When Au2O(TeO3)2 (Pba2) is calculated with r2SCAN+rVV10, the exfoliation energy (E_exf) is 41.2 meV Å⁻², the exfoliation energy per atom is 153 meV/atom, the ΔV_vac across the monolayer is 2.47 eV and the layer thickness d (between outermost atomic centres) is 2.71 Å.
When Na2CaP2S6·8H2O (C2/c) is calculated with r2SCAN+rVV10, the exfoliation energy (E_exf) is 34.2 meV Å⁻², the exfoliation energy per atom is 69 meV/atom, the rigid-layer exfoliation energy is 49.6 meV Å⁻² and the ionization potential of the 2D sheet is 5.59 eV.
When CoNi2Se6 (C2/m) is calculated with r2SCAN+rVV10, the exfoliation energy (E_exf) is 26.1 meV Å⁻², the exfoliation energy per atom is 94 meV/atom, the rigid-layer exfoliation energy is 34.2 meV Å⁻², the E_exf (lower-energy stacking) is 33.0 meV Å⁻² and the monolayer DOS at EF is 0.26 per eV per atom.
We ran r2SCAN+rVV10 on germanium monosulfide (P6_3mc) and found that its exfoliation energy (E_exf) is 16.1 meV Å⁻², its exfoliation energy per atom is 84 meV/atom, its ΔV_vac across the monolayer is 0.53 eV and its layer thickness d (between outermost atomic centres) is 1.34 Å.
When MnPt3Te8 (R-3m) is calculated with r2SCAN+rVV10, the exfoliation energy (E_exf) is 22.8 meV Å⁻², the exfoliation energy per atom is 103 meV/atom, the E_exf (lower-energy stacking) is 26.9 meV Å⁻² and the work function of the layer is 4.76 eV.
We ran r2SCAN+rVV10 on Nb2S4Se2W (Cm) and found that its exfoliation energy (E_exf) is 23.9 meV Å⁻², its exfoliation energy per atom is 76 meV/atom, its E_exf (lower-energy stacking) is 24.5 meV Å⁻², its monolayer DOS at EF is 0.61 per eV per atom and its ΔV_vac across the monolayer is 0.23 eV.
When FeTaTe4 (C2/m) is calculated with r2SCAN+rVV10, the exfoliation energy (E_exf) is 23.6 meV Å⁻², the exfoliation energy per atom is 91 meV/atom, the work function of the layer is 4.68 eV, the layer thickness d (between outermost atomic centres) is 3.99 Å and the interlayer spacing in the crystal is 6.67 Å.
We ran r2SCAN+rVV10 on C6H8Li2O4 (P-1) and found that its exfoliation energy (E_exf) is 8.6 meV Å⁻², its exfoliation energy per atom is 6 meV/atom, its ionization potential of the 2D sheet is 6.12 eV, its χ (monolayer) is 0.55 eV and its layer thickness d (between outermost atomic centres) is 10.28 Å.
When Ba2GeIr2Si (P4mm) is calculated with r2SCAN+rVV10, the exfoliation energy (E_exf) is 39.1 meV Å⁻², the exfoliation energy per atom is 112 meV/atom, the monolayer DOS at EF is 0.66 per eV per atom, the ΔV_vac across the monolayer is 0.03 eV and the net magnetic moment of the monolayer is 1.02 μB per formula unit.
We ran r2SCAN+rVV10 on O3PdTe (P2_1/m) and found that its exfoliation energy (E_exf) is 47.5 meV Å⁻², its exfoliation energy per atom is 115 meV/atom and its ionization potential of the 2D sheet is 4.78 eV.
When CoCrS2 (P-4m2) is calculated with r2SCAN+rVV10, the exfoliation energy (E_exf) is 21.5 meV Å⁻², the exfoliation energy per atom is 76 meV/atom, the monolayer DOS at EF is 0.23 per eV per atom and the band overlap energy of an isolated layer is 0.50 eV.
We ran r2SCAN+rVV10 on GeI2Sc2 (R-3m) and found that its exfoliation energy (E_exf) is 15.2 meV Å⁻², its exfoliation energy per atom is 42 meV/atom and its ionization potential of the 2D sheet is 4.61 eV.
When Ca5H2O6 (P-3m1) is calculated with r2SCAN+rVV10, the exfoliation energy (E_exf) is 24.9 meV Å⁻², the exfoliation energy per atom is 19 meV/atom, the E_exf (lower-energy stacking) is 36.1 meV Å⁻², the ionization potential of the 2D sheet is 4.31 eV and the χ (monolayer) is 0.59 eV.
We ran r2SCAN+rVV10 on O4Sb2Sr (C2/m) and found that its exfoliation energy (E_exf) is 17.8 meV Å⁻², its exfoliation energy per atom is 33 meV/atom and its ionization potential of the 2D sheet is 5.50 eV.
When MnTaTe4 (C2/m) is calculated with r2SCAN+rVV10, the exfoliation energy (E_exf) is 22.0 meV Å⁻², the exfoliation energy per atom is 94 meV/atom, the monolayer DOS at EF is 0.38 per eV per atom, the work function of the layer is 4.86 eV and the net magnetic moment of the monolayer is 3.97 μB per formula unit.
When C12H8N2NaO8P (P-1) is calculated with r2SCAN+rVV10, the exfoliation energy (E_exf) is 15.8 meV Å⁻², the exfoliation energy per atom is 16 meV/atom, the ionization potential of the 2D sheet is 6.10 eV and the χ (monolayer) is 3.38 eV.
When Br6NiSn (P-31c) is calculated with r2SCAN+U+rVV10, the exfoliation energy (E_exf) is 13.0 meV Å⁻², the exfoliation energy per atom is 60 meV/atom and the ionization potential of the 2D sheet is 7.27 eV.
When Cu2O7Se2 (Pba2) is calculated with r2SCAN+rVV10, the exfoliation energy (E_exf) is 36.8 meV Å⁻², the exfoliation energy per atom is 121 meV/atom, the ΔV_vac across the monolayer is 1.92 eV, the layer thickness d (between outermost atomic centres) is 2.39 Å and the interlayer spacing in the crystal is 3.70 Å.
We ran r2SCAN+rVV10 on Ni5SbTe2 (I4/mmm) and found that its exfoliation energy (E_exf) is 30.9 meV Å⁻², its exfoliation energy per atom is 55 meV/atom, its monolayer DOS at EF is 0.58 per eV per atom, its work function of the layer is 4.36 eV and its layer thickness d (between outermost atomic centres) is 6.71 Å.
When CrNbSSe4 (P2_1/m) is calculated with r2SCAN+rVV10, the exfoliation energy (E_exf) is 26.0 meV Å⁻², the exfoliation energy per atom is 66 meV/atom, the monolayer DOS at EF is 0.22 per eV per atom, the band overlap energy of an isolated layer is 0.41 eV and the work function of the layer is 5.00 eV.
When BiS3Sb (C2/m) is calculated with r2SCAN+rVV10, the exfoliation energy (E_exf) is 20.4 meV Å⁻², the exfoliation energy per atom is 62 meV/atom, the rigid-layer exfoliation energy is 35.9 meV Å⁻² and the ionization potential of the 2D sheet is 6.06 eV.
When GeSeS (P21/c) is calculated with r2SCAN+rVV10, the exfoliation energy (E_exf) is 15.5 meV Å⁻², the exfoliation energy per atom is 65 meV/atom, the ionization potential of the 2D sheet is 6.24 eV and the χ (monolayer) is 3.72 eV.
We ran r2SCAN+rVV10 on Br2GeY2 (R-3m) and found that its exfoliation energy (E_exf) is 13.0 meV Å⁻², its exfoliation energy per atom is 38 meV/atom, its ionization potential of the 2D sheet is 4.64 eV and its χ (monolayer) is 4.25 eV.
We ran r2SCAN+rVV10 on IrTa2Te6 (C2/m) and found that its exfoliation energy (E_exf) is 30.6 meV Å⁻², its exfoliation energy per atom is 126 meV/atom, its E_exf (lower-energy stacking) is 31.3 meV Å⁻², its monolayer DOS at EF is 0.61 per eV per atom and its work function of the layer is 5.10 eV.
We ran r2SCAN+rVV10 on Ca(H2PO4)2·H2O (P-1) and found that its exfoliation energy (E_exf) is 51.4 meV Å⁻², its exfoliation energy per atom is 45 meV/atom, its rigid-layer exfoliation energy is 85.8 meV Å⁻² and its ionization potential of the 2D sheet is 6.95 eV.
When CaFSe2Sn (P4/nmm) is calculated with r2SCAN+rVV10, the exfoliation energy (E_exf) is 23.5 meV Å⁻², the exfoliation energy per atom is 35 meV/atom, the monolayer DOS at EF is 0.11 per eV per atom, the work function of the layer is 5.13 eV and the layer thickness d (between outermost atomic centres) is 11.82 Å.
We ran r2SCAN+rVV10 on Co2VS3 (P21/m) and found that its exfoliation energy (E_exf) is 21.8 meV Å⁻², its exfoliation energy per atom is 65 meV/atom, its ionization potential of the 2D sheet is 5.49 eV, its χ (monolayer) is 5.18 eV and its layer thickness d (between outermost atomic centres) is 3.07 Å.
When F2O6PtS2 (P-3) is calculated with r2SCAN+rVV10, the exfoliation energy (E_exf) is 12.3 meV Å⁻², the exfoliation energy per atom is 24 meV/atom and the E_exf (lower-energy stacking) is 12.6 meV Å⁻².
When CrF6InSn (P3m1) is calculated with r2SCAN+U+rVV10, the exfoliation energy (E_exf) is 22.7 meV Å⁻², the exfoliation energy per atom is 72 meV/atom, the rigid-layer exfoliation energy is 34.7 meV Å⁻² and the ΔV_vac across the monolayer is 1.75 eV.
When PPdTe (Pbcn) is calculated with r2SCAN+rVV10, the exfoliation energy (E_exf) is 27.7 meV Å⁻², the exfoliation energy per atom is 87 meV/atom and the ionization potential of the 2D sheet is 5.41 eV.
We ran r2SCAN+rVV10 on Pt2SSe3 (P-3m1) and found that its exfoliation energy (E_exf) is 21.9 meV Å⁻², its exfoliation energy per atom is 85 meV/atom and its ionization potential of the 2D sheet is 6.09 eV.
We ran r2SCAN+rVV10 on CrNbS5 (P21/m) and found that its exfoliation energy (E_exf) is 26.3 meV Å⁻², its exfoliation energy per atom is 63 meV/atom, its monolayer DOS at EF is 0.33 per eV per atom, its work function of the layer is 5.20 eV and its net magnetic moment of the monolayer is 2.57 μB per formula unit.